Sn₄GeTe₅ in #166, (112̄0) face, d_slab = 4.4 Å by HSE06 → calculated minimum vertical band gap 1.000 eV
RbKTlFeO₄ in #82 by evGW0@r2SCAN (remark: not the ground state) → calculated electronic band gap 1.66 eV
Ag2Al in P4/nmm, (100) surface, 5.7 Å film by PBEsol → density of states N(E) averaged over approximately EF ± 0.2 eV 0.309 states/eV per atom
Mg4Au3Bi in R-3m, Pt substituting for Au (8-fold site), 16.7% Pt by r2SCAN → density of states N(E) averaged over approximately EF ± 0.4 eV 0.280 states/eV per atom
CaLa₂ZrO₆ in #148, (112̄0) face, d_slab = 8.9 Å by HSE06 → surface formation energy 0.94 J m-2
GaAlAsSb in #25, (100) face, d_slab = 14.6 Å by WC → calculated minimum vertical band gap 0.610 eV
RuRh3 in I4/mmm by r2SCAN → mean atomic volume 13.7 Å³ per atom
FeGa₃ in #136, Mg_Ga (3-fold site), substituted fraction x = 1/24 by PBEsol → net spin magnetization integrated over the cell 1 Bohr magnetons, largest atomic spin magnetic moment 0.506 Bohr magnetons